Simulation summary

[DFT (r2SCAN)] TiSSe, 2D form: EA = 5.7 eV
[TPSS] MoW3 [Fm-3m], +2% biaxial strain in the (001) plane (remark: doubtful: the k-mesh, or the interpolation on it, may be too coarse): average DOS within approximately ±0.2 eV of the Fermi level = 0.511 states/eV per atom, average Fermi velocity = 5.523 10⁵ m/s
[BLYP+D3(BJ)] Sr6CGeO2 [Imm2, orthorhombic]: calculated band gap = 0.7 eV
[PBEsol+D3(BJ)] beta-antimony dioxide [C2/c, monoclinic], under uniaxial strain of -0.8% in the [001] direction: elastic strain energy = 0.382 meV atom⁻¹, uniaxial stress (tension positive) = -1.221 GPa
[DFT (PBEsol)] NiCo2S4 (nickel cobalt sulphide) [Fd-3m, cubic], -2.4% biaxial strain parallel to (110) (remark: doubtful): elastic strain energy = 13.45 meV atom⁻¹
[LAK] Hf2Ge3O10 [C2/m]: calculated band gap = 2.4 eV
[DFT (PBE)] Nb5ZrN6 [Cmmm, orthorhombic], under 6 GPa: average DOS within approximately ±0.4 eV of the Fermi level = 0.450 states/eV per atom
[DFT-LDA] GeSiS2Se2 [C2, monoclinic]: a = 7.781 Å, unit-cell parameter b = 9.157 Å, lattice parameter c = 5.432 Å, crystal density = 3.847 g cm⁻³, mean NN distance = 2.196 Å, ∠(a, c) of the conventional cell = 133.9 deg